Calculated properties

Al$_3$SrLiN$_4$ (P$\bar{1}$, triclinic), geometry optimized with r2SCAN by QSGW with the vertex => calculated E$_{gap}$ 5.5 eV; vs lab value: band gap 4.7 eV